Compound	Space group	System	Functional	Calculated Eg [eV]
FePtNi3	Imm2	on the lattice of FeCoNi3	HSE	0.00
thulium manganese germanide (TmMn2Ge2)	I4/mmm, #139	(110) plane strained biaxially by +3%, remaining dimensions unchanged	HSE	0.00